Simulation summary

PET-MAD-S 1.6 (machine-learned potential) run on NaLi3Ga4S8 (space group P-4) (remark: doubtful: the cell and its end members may not have kept one structure) finished: ΔH_mix relative to NaGaS2 (I-42d) and LiGaS2 (I-42d) = 17.33 meV/atom
LDA run on Na3LiGa4S8 (space group P-4) (remark: doubtful: it includes the strain energy of another functional's geometry) finished: ΔH_mix relative to NaGaS2 (I-42d) and LiGaS2 (I-42d) = 12.75 meV/atom